Calculated properties

compound & symmetry & method & volume [A^3/atom] \\
\hline
Ge$_2$C & No. 119 & HSE06 & 15 \\